Simulation summary

formula; space group; method; result
ScCu5; P6/mmm; PBEsol; "elastic constant C33 242.8 GPa; elastic constant C44 52.49 GPa; Drude plasma energy (mean over directions) 5.438 eV; Drude plasma energy (in the basal plane) 4.279 eV; Drude plasma energy (along c) 7.217 eV; resistivity times mean free path, ρλ (mean over directions) 9.675 10⁻¹⁶ Ω m²"
Mg3RhAg2; P4/mmm; LDA; "elastic constant C33 108.4 GPa; elastic constant C44 65.79 GPa; Poisson's ratio (Hill average) 0.298; longitudinal speed of sound in a polycrystal 4.758 km/s; transverse speed of sound in a polycrystal 2.550 km/s; elastic Debye temperature 336.4 K"